DFT results

With PBEsol on r2SCAN geometries, we obtain for the model's 4 O atoms bonded to two Hf in the amorphous HfO2 in a stack of a-HfO2 between two TiN(001) contacts (5.2 extra O/nm²) (remark: atoms' shifts narrowly missed their lab check; one small model of the interface; the stack has a lower, rebuilt form; the shift's zero is unsure by a few tenths of an eV) a mean initial-state O 1s binding-energy shift (relative to the mean line 3 to 5.5 Å from the metal in the amorphous HfO2) of -0.52 eV, a lowest initial-state O 1s binding-energy shift (relative to the mean line 3 to 5.5 Å from the metal in the amorphous HfO2) of -0.71 eV and a highest initial-state O 1s binding-energy shift (relative to the mean line 3 to 5.5 Å from the metal in the amorphous HfO2) of -0.42 eV. Calculations on the 12 non-hydroxyl O atoms (those within 4 Å of the defect) at interstitial H (charge +1; as a hydroxyl; nearest metals Zn at 2.3 Å, Zn at 2.6 Å, In at 2.6 Å, In at 2.6 Å and Ga at 2.8 Å) in amorphous indium gallium zinc oxide with an atomic ratio of In:Ga:Zn = 5:1:3 with r2SCAN meta-GGA (remark: not checked against measurements; a learned potential made the glass; without the cell's charged background, about 0.2 eV higher per unit of positive charge) yield a mean initial-state O 1s binding-energy shift (relative to the same atoms without the defect) of 0.03 eV. Calculations on the model's 2 O atoms bonded to two Zn and one Si in the amorphous SiO2 in a stack of model 2 of the amorphous SiO2/amorphous InGaZnO4 heterostructure with PBEsol on HSE06 geometries (remark: atoms' shifts narrowly missed their lab check; one small model of the interface; includes this model's interface dipole) yield a mean initial-state O 1s binding-energy shift (relative to the mean line inside the amorphous InGaZnO4) of 0.14 eV, a lowest initial-state O 1s binding-energy shift (relative to the mean line inside the amorphous InGaZnO4) of -0.33 eV and a highest initial-state O 1s binding-energy shift (relative to the mean line inside the amorphous InGaZnO4) of 0.60 eV. Calculations on the 12 O atoms (those within 4 Å of the defect) at an O vacancy (charge 0; the missing O was bonded to 3 Ga; nearest metals Ga at 1.6 Å, Ga at 1.6 Å, Ga at 3.0 Å, Ga at 3.1 Å and Ga at 3.8 Å) in Ga2O3 in the amorphous phase with r2SCAN meta-GGA (remark: not checked against measurements; a learned potential made the glass) yield a mean initial-state O 1s binding-energy shift (relative to the same atoms without the defect) of -0.07 eV.